magnesium adatom on copper (100), unreacted with the surface
functional: PBEsol
remark: the same calculation in r2SCAN+rVV10 missed its lab check
−E_ads, relative to the free atom (positive for stable adsorption): 1.97 eV

non-crystalline Ga-Zn oxide of metal composition Ga:Zn = 1:5, metal with the most spin at an O vacancy holding one H (charge 0; with one electron trapped on metals)
functional: r²SCAN
remark: not checked against measurements; a learned potential made the glass; the isotropic part lacks core polarization; such forms are almost never the stable ones; most sites may ionize in a larger cell
average ⁶⁷Zn A_iso over 12 sites where that is Zn: 398 MHz
minimum isotropic hyperfine coupling constant of ⁶⁷Zn over 12 sites where that is Zn: 308 MHz
a_iso(⁶⁷Zn), max of 12 Zn sites: 640 MHz
1σ of the isotropic ⁶⁷Zn HFC over 12 sites where that metal is Zn: 93 MHz
isotropic ⁶⁷Zn hyperfine coupling (mean over the 3 sites where it's bonded to 2 O): 526 MHz
isotropic ⁶⁷Zn hyperfine coupling (mean over the 9 sites where it's bonded to 3 O): 355 MHz